Simulation summary

Crystal, Case, Method, Remark, Result
"N-doped 4H-SiC (P6₃mc, 1.0×10²¹ cm⁻³, 2.08% of Si sites substituted)", "ordered neutral h-site dopants, 4 C neighbors, undoped-host lattice (r2SCAN), site sym. 3m, w/o SOC", TASK on r²SCAN geometries, not checked against measurements, computed E_g (undoped host) 2.954 eV
O at the (10-12)[1-210] symmetric tilt grain boundary in hcp Ru, "most stable site, one solute atom per 0.69 nm²", r2SCAN meta-GGA, -, minimum O-Ru distance from the solute 1.94 Å; net Bader charge of the O solute -0.98 e; Voronoi polyhedral volume of the O solute atom 10.5 Å³
dissociation of adsorbed HF into F* and H* on Mo(110) at a F precoverage of 7.1 nm⁻², simulation cell of 1.12 nm² in the surface plane, rev-vdW-DF2, this method missed its lab check on clean surfaces' barriers; any barrier to entering the layer is left out, "transition-state level on the energy profile, with the gas-phase reactant as zero 0.19 eV"
near-surface diffusion of O away from the bulk in Al/Co-terminated CoAl(110), "least strongly bound atom of the O adlayer (10.3 nm⁻², 7 per cell), from its lowest-energy site within 2.15 Å below the surface to its lowest-energy adsorption site, other adatoms remaining on the surface", BEEF-vdW on rescaled rev-vdW-DF2 geometries, "not checked against measurements; metastable, as a structure with another adatom moved lies lower; magnetic, but relaxed without spin", overall classical barrier height (ZPE excluded) 0.00 eV
"hydroxylated monoclinic ZrO2(-111), with 4.5 bridging OH per nm²", "reaction Hf(NO3)4 → Hf(NO3)3* + NO3*, 1.33 nm² cell, gas at 10 Pa", transition-state theory on rev-vdW-DF2//r²SCAN+rVV10, this method missed its lab check on sticking probabilities; a higher saddle may lie on the way; includes a rearrangement of the surface; the adsorbed molecule has a nearly broken bond, "Arrhenius activation energy of the reaction from the adsorbed state at 250 °C 0.75 eV; log10 k_fwd (k_fwd in s⁻¹, adsorbed reactant) at 250 °C 6.6; log10 of the site-normalised forward rate (s⁻¹) at 250 °C, reverse step neglected 4.0"
a-SiO2 (4.1 F/nm²), "etch step (*O)2SiF2 + CHF3(g) → (*O)SiF3 + *OCHF2 (CHF3 breaking the Si-O back bond), fourfold-coordinated Si, initially 1.56/1.58 Å from its F neighbors and 1.60/1.61 Å from its O neighbors, 1.61 Å bond dissociates, 1.45 nm² simulation cell", r²SCAN+rVV10, "one patch of a glass that a learned potential made; one site of one small amorphous model; the surface is metastable, as it has a lower form", Si-F distance at the transition state (a bond that the reaction forms) 1.75 Å; O-C distance at the transition state (a bond that the reaction forms) 2.56 Å; scissile F–C bond length in the transition structure 2.24 Å; scissile Si–O bond length in the transition structure 1.70 Å
amorphous indium gallium zinc oxide with an atomic ratio of In:Ga:Zn = 3:1:2, "O atom (bonded to 1 In and 3 Zn at 1.93 to 2.13 Å), melt-quench model no. 7, without defects", LAK on r²SCAN geometries, such values missed their lab check; a learned potential made the glass, ¹⁷O quadrupolar coupling constant C_Q 1.89 MHz
pyrochlore Bi2Ir2O7, geometry optimized at the r²SCAN level, DFT (PBEsol), -, Sharvin conductance per unit area through the (001) plane 0.329 ×10¹⁵ S/m²; Sharvin conductance per unit area through the (110) plane 0.334 ×10¹⁵ S/m²; Sharvin conductance per unit area through the (111) plane 0.314 ×10¹⁵ S/m²
isolated system of one neutral chromium atom and one neutral zirconium atom, "lowest state found, head-on (180° c.m. scattering), c.m. energies", scalar-relativistic MP2, not checked against measurements, minimum internuclear distance at a collision energy of 100 eV 0.994 Å; minimum internuclear distance at a collision energy of 300 eV 0.797 Å; minimum internuclear distance at a collision energy of 1000 eV 0.581 Å; minimum internuclear distance at a collision energy of 3000 eV 0.4017 Å
amorphous indium gallium zinc oxide with an atomic ratio of In:Ga:Zn = 1:2:1, "O atom (bonded to 1 In, 1 Ga and 1 Zn; to 1 In, 1 Ga and 2 Zn without the defect; 3.39 Å from the defect) at interstitial H (charge +1; as a hydroxyl; nearest metals Zn at 2.4 Å, In at 2.6 Å, In at 2.6 Å, Ga at 2.9 Å and Ga at 3.0 Å)", HSE06 on r²SCAN geometries, such values missed their lab check; a learned potential made the glass, ¹⁷O quadrupolar coupling constant C_Q 5.44 MHz
(2×1)-reconstructed Si(100) carrying one Cl on every dimer atom, "etch step (*Ge)SiCl3 + Cl(g) → *Ge• + SiCl4(g) (Cl• breaking the last Si-Ge back bond, from the Si side; once the site has reacted with 2 Cl2; Ge in place of three of the site's Si neighbours), lateral cell area of 1.18 nm²", transition-state theory on r²SCAN+rVV10, this method missed its lab check on barriers; a lower path may exist; includes the strain of a crowded layer; semilocal DFT tends to lower or remove radicals' barriers; without the halogen atom's spin-orbit coupling, "log10 of the gas-surface reaction rate per open site in s⁻¹ at 1 Torr and 25 °C, gas phase as the initial state 3.2; log10 of the gas-surface reaction rate per open site in s⁻¹ at 1 Torr and 250 °C, gas phase as the initial state 3.9; log10 of the gas-surface reaction rate per open site in s⁻¹ at 1 Torr and 600 °C, gas phase as the initial state 4.3"
the reaction Me-amd* + HI* → HMe-amd* + I* on Cu(111), "HMe-amd: N,N'-dimethylacetamidine, Me-amd: N,N'-dimethylacetamidinate", harmonic transition-state theory on optB88-vdW//rev-vdW-DF2, "the same calculation in rev-vdW-DF2 missed its lab check on barriers; probably too high; no saddle, as the path falls straight to the products", "log10 of the forward reaction rate per site in s⁻¹ at unit coverages and 200 °C 13.0; log10 of the forward reaction rate per site in s⁻¹ at unit coverages and 300 °C 13.1; log10 of the forward reaction rate per site in s⁻¹ at unit coverages and 400 °C 13.1; 300 °C reverse rate constant per site at unit coverages, log10(k/s⁻¹) 1.3"
a free-standing (-111) film of 5 cation layers cut from monoclinic (P21/c) HfO2, "at -1.5% biaxial strain, bare", r²SCAN+rVV10, not checked against measurements, average bond distance in metal layer 1 counting inward from the surface (mean of top and bottom) 2.094 Å; average bond distance in metal layer 2 counting inward from the surface (mean of top and bottom) 2.114 Å; average bond distance in metal layer 3 counting inward from the surface (mean of top and bottom) 2.113 Å
GaSb-I, "point defect Al_Ga, at the chemical-potential limit giving the lowest formation energy, Δμ(Al) = -0.06 eV, Δμ(Ga) = 0 eV (elemental references)", r²SCAN+rVV10 with HSE06 band edges, an unsure finite-size correction; not checked against measurements, defect formation energy of the 0 charge state for E_F at the valence band edge 0.03 eV; ΔH_f (E_F = E_VBM + E_g/2) 0.03 eV
free-standing 1T-PtSe2 monolayer with Bi at the Se site, -, HSE06 hybrid DFT, "a hybrid suits the metal reservoir poorly; a lower bound, as the guest's own compounds aren't counted; not checked against measurements", "uncharged-defect formation energy (Pt-rich, μ_Bi from solid Bi) 0.51 eV; uncharged-defect formation energy (Se-rich, μ_Bi from solid Bi) 1.28 eV"
rhombohedral LaAlO3, point defect H_O, DD-RSH-CAM, a further charge may be stable; this method missed its lab check, maximum stable charge state 1 e; q_min (lowest stable charge state) 0.00 e
"InGaZnO4 (amorphous, low density, 5.53 g/cm³)", "O atom (bonded to 1 Ga and 2 Zn at 1.82 to 1.94 Å), melt-quench model no. 6, without defects", r2SCAN meta-GGA, such values missed their lab check; a learned potential made the glass, ¹⁷O quadrupolar coupling constant C_Q 4.64 MHz; η_Q 0.18
gaseous VOCl, name: chlorooxovanadium, ωB97X-D3(BJ), -, V Hirshfeld charge 0.67 e; O Hirshfeld charge -0.37 e; Cl Hirshfeld charge -0.29 e; Hirshfeld N_α − N_β for the V atom 2.13; Hirshfeld N_α − N_β for the O atom -0.15; Hirshfeld N_α − N_β for the Cl atom 0.02
"Sn-doped 4H-SiC (P6₃mc, 1.0×10²¹ cm⁻³, 2.08% of C sites substituted)", "ordered neutral h-site dopants, 4 Si neighbors, undoped-host lattice (r2SCAN), site sym. 3m, w/o SOC", r2SCAN meta-GGA, "not checked against measurements; another form is close in energy, and other methods may prefer it", conduction band velocity renormalization v/v_undoped at the nominal Fermi level for one electron per dopant (corrected for Brillouin-zone folding) 0.96; unfolded conduction-band spectral weight at the Fermi level expected for one electron per dopant 93 %; Sn-projected weight of the conduction band at the E_F expected for one electron per dopant 3.9 %; host CB weight on the substitution site before doping (at E_F for one electron per dopant) 0.4 %
amorphous indium gallium zinc oxide with an atomic ratio of In:Ga:Zn = 1:3:2, "O atom (bonded to 2 In, 1 Ga and 1 Zn; 3.92 Å from the defect) at an O vacancy holding one H (charge +1; as H on metal; the missing O was bonded to 1 In and 2 Ga; nearest metals Ga at 1.9 Å, Ga at 1.9 Å, In at 2.7 Å, Zn at 3.4 Å and In at 3.5 Å)", LAK on r²SCAN geometries, such values missed their lab check; a learned potential made the glass, ¹⁷O quadrupolar coupling constant C_Q -2.50 MHz
Hf/N-terminated HfN(100) with adsorbed Hf(CH3)2, -, r²SCAN+rVV10//rev-vdW-DF2, the same calculation in rev-vdW-DF2 missed its lab check, formation energy E_f with respect to solid hafnium and gaseous CH4 and H2 0.41 eV
aq. reaction producing CH3COOH + Si(OSiH3)4 from CH3C(O)OOH + Si(SiH3)(OSiH3)3, "pure water as a continuum only, non-dissociated solutes at 1 mol/L", r²SCAN-D4/SMD//B3LYP-D4, checked against only a few measurements, free-energy change ΔG from reactants to products at 25 °C -530.1 kJ mol⁻¹
amorphous In-Ga-Zn oxide (In:Ga:Zn = 2:3:1), "In atom (bonded to 6 O; 3.22 Å from the defect) at an O vacancy holding two H (charge 0; as two H on metals; the missing O was bonded to 1 In and 2 Ga; nearest metals Ga at 1.8 Å, In at 2.1 Å, Ga at 2.5 Å, Zn at 3.3 Å and Ga at 3.4 Å)", HSE06 on r²SCAN geometries, "such values missed their lab check, which had only other elements; a learned potential made the glass", C_Q(¹¹⁵In) -229 MHz
gas-phase dissociation CuCl(NCMe) → CuCl + MeCN, NCMe: acetonitrile, CCSD(T)//ωB97X-D3(BJ), not checked against measurements, bond dissociation energy at 0 K 1.93 eV